First-principles data

Task: estimate the TASK on r2SCAN+rVV10 geometries result for a shorted capacitor of polar (Pca21) Hf0.5Zr0.5O2 (001) between Ti-ended TiN(111) electrodes (8 cation planes thick, ordered alloy, rock-salt TiN strained to fit the film, abrupt single-domain model, polarization counted from cubic fluorite, with Al in place of the metal of the electrode's first plane at its top interface, polarized away from the top interface) (remark: not checked against measurements; the film became distorted at an interface; the reference film became distorted at an interface).
Answer: n-type barrier-height shift at the top interface compared with the unmodified one -0.08 eV

Task: estimate the RPBE on r2SCAN+rVV10 geometries result for a shorted capacitor of polar (Pca21) Hf0.5Zr0.5O2 (001) between W(110) electrodes (8 cation planes thick, ordered alloy, bcc W strained to fit the film, abrupt single-domain model, polarization counted from cubic fluorite, with Ti in place of the metal of the electrode's first plane at its top interface, polarized toward the top interface) (remark: not checked against measurements; a band edge is near the Fermi level in r2SCAN+rVV10, so carriers may spill into the film; electrons in the film probably pin an interface's barrier).
Answer: n-type barrier-height shift at the top interface compared with the unmodified one -1.58 eV

Q: What does RPBE on r2SCAN+rVV10 geometries give for a wurtzite Al0.67Sc0.33N(0001) thin-film capacitor with its top and bottom Mo(110) electrodes shorted together (8 cation planes thick, ordered alloy with zigzag chains of the rarer cation, bcc Mo strained to fit the film, abrupt single-domain model, with Al in place of the metal of the electrode's first plane at its top interface, polarized away from the top interface) (remark: not checked against measurements; an electrode reconstructed)?
A: The n-type barrier-height shift at the top interface compared with the unmodified one is -0.29 eV.

Q: What does LDA on r2SCAN+rVV10 geometries give for a shorted FeCAP made of (001)-oriented Pca21 Hf0.5Zr0.5O2 and Mo(110) electrodes (8-cation-plane ordered-alloy film, bcc Mo electrodes strained to the film's in-plane lattice, abrupt monodomain model, P referenced to cubic fluorite, top electrode's interfacial plane replaced by W, polarization directed away from the top interface) (remark: not checked against measurements)?
A: The n-type barrier-height shift at the top interface compared with the unmodified one is -0.05 eV.